| compound | space group | functional | net spin moment [μB per atom] |
|---|---|---|---|
| Hf7ZrO16 | P1 | PBE0 | 0.00 |
| Th2Fe2In | I4/mmm | DFT-r2SCAN | 0.90 |
| GeSbBr8 | P4_2/nnm | r2SCAN+rVV10 | 0.00 |
| Ga2RuOS2 | Pc | r2SCAN+rVV10 | 0.00 |